DFT results

compound; system; theory; remark; switching barrier [meV per formula unit]
wurtzite AlN with Zn on 16.7% of the cation sites and Zr on 16.7% of the cation sites; (0001) film at -3% biaxial strain, one quasi-random Al32Zn8Zr8N48 cell, lowest unconstrained path found for polarization reversal in 48 formula units; PBEsol; not checked against measurements; 62.2